Simulation summary

Within HSE06-D3//r2SCAN+rVV10, CH4 adsorbed on bare hexagonal La2O3(0001) (coverage 0.83 per nm², intact) is found to have an adsorption energy (negative if bound) of -0.27 eV.